Task: estimate the r2SCAN with HSE06 band edges result for H-terminated diamond (100) covered by Hf$_2$Ga (remark: this method failed its lab check).
Answer: n-SBH 4.09 eV and p-SBH 1.21 eV